Simulation summary

1. Au6Mg5Cu3 in Amm2: optB88-vdW (remark: doubtful: it includes the strain energy of another functional's geometry) energy of mixing from Au3Mg4 and Au3Cu4 in the I4/mmm structure -14.67 meV/atom